GaSb [F-43m], (111) CTB, a rotation twin, under 3% tensile strain along the plane's normal, counting the work against that constant stress / HSE06 on r2SCAN geometries (remark: not checked against measurements) / fault energy per unit area: 16.9 mJ/m²
the gas-phase dissociative ionization e⁻ + Nb(O)Me3 → NbMe3 + O⁺ + 2 e⁻ / r2SCAN-D4//ωB97X-D3(BJ) (remark: not checked against measurements) / 0 K thermochemical threshold energy: 21.85 eV
Ta2N [P-31m], Ni on N's site, the lowest of the inequivalent sites / RPBE on r2SCAN geometries (remark: not checked against measurements) / Ni impurity formation energy, referenced to bulk Ni and N2: 4.75 eV
the reaction CH3CH2CH2CH* → CH3CH2CH2C* + H* on Si-terminated Mo3Si(110) / rev-vdW-DF2 (remark: this method missed its lab check) / Ea from the adsorbed reactant: 0.38 eV
bare, unpassivated (10-10) AlN, C atom (bonded to 3 H and C; one of 2 alike) of intact adsorbed acetylacetone (enol), coverage 1.08 per nm² / PBEsol ΔSCF on r2SCAN+rVV10 geometries (remark: its lab check passed, but had no case like this; at best metastable, as a reacted form is lower) / C 1s binding energy (referenced to the vacuum level of the adsorbate-free surface, calibrated to one measured line): 290.04 eV
interstitial Sr in a-SiCN:H with 39 at.% H, mean over cells' lowest sites / PBEsol on r2SCAN geometries (remark: not checked against measurements; the glass is a bond-switching model; a charge between them is left out, as it didn't stay on the guest) / transition level ε(2+/0) measured from the VBM: 1.38 eV
TiN(111), with a full layer of NH in the places of the next N, etch step *NH + HBr(g) → Br (held as an anion, near the surface but with no covalent bond to it) + *NH-H (HBr splitting its H-Br bond), 0.93 nm² cell / r2SCAN+rVV10 / product-state length of the new N-H bond: 1.05 Å
AlBrCl(a) → AlBr(a) + Cl(a) on the Al-terminated (110) face of Al3Ta / RPBE//rev-vdW-DF2 (remark: this method puts whole depositions too far uphill; the surface itself rearranges) / ΔrE for separately adsorbed species: 0.50 eV